[GGA-PBEsol] trigonal MgZn2Al2Ge2 (No. 164): shear modulus = 39 GPa, Young's modulus = 97 GPa
[r2SCAN+U] Ca8Cr3RhV4O24 (P-1): energy of formation = -2.77 eV/atom